Simulation summary

CoMnRhTi3 [I4/mmm, #139]
functional: r²SCAN
energy of mixing ΔE_mix (reference states: Ti3RhCo2 and Ti3RhMn2, both in space group P4/mmm): -6.258 meV/atom
isotropic Poisson ratio (VRH): 0.295
speed of sound (longitudinal, polycrystalline): 6.421 km s⁻¹
transverse sound velocity v_t of the polycrystalline aggregate: 3.462 km s⁻¹
elastic Debye temperature θ_D: 481.7 K